First-principles data

compound & symmetry & method & remark & formation enthalpy [eV atom⁻¹] \\
\hline
Mo2ZrN3 & P4/nmm & PBEsol & - & -0.84 \\
HfSnSi2O8 & P2/m & r²SCAN+rVV10 & - & -2.76 \\
ZrSi2C3 & Imm2 & PBEsol & - & -0.05 \\
InZr4SiN2 & P-6m2 & PBEsol & - & -1.25 \\
SnMoTi6 & Pm-3 & optB88-vdW & - & -0.11 \\
CdRhHf4 & P4/mmm & LDA & - & -0.38 \\
Ru3W & Pm-3m & LDA & doubtful: it includes the strain energy of another functional's geometry & -0.01 \\
PbSnGe2Si2 & P-1 & LDA & doubtful: it includes the strain energy of another functional's geometry & 0.16 \\
Al4N3P & Pm & vdW-DF-cx & doubtful: it includes the strain energy of another functional's geometry & -1.08 \\
AlNiH6 & R-3 & PET-OMat-S (machine-learned potential) & - & 0.12 \\
BiSn2Cd2As3 & C2 & r2SCAN & - & -0.12 \\
AlAu3Ag & Cm & PBEsol & - & -0.21 \\